Computed values

TiVO4 [I-4m2] (-0.75% biaxial strain in the (001) plane) was studied in LAK, where its computed band gap equals 0.00 eV.

BaCrF$_6$ [Fm$\bar{3}$m] (up-up-down spin configuration) was studied in optPBE-vdW, where its computed band gap equals 0.00 eV.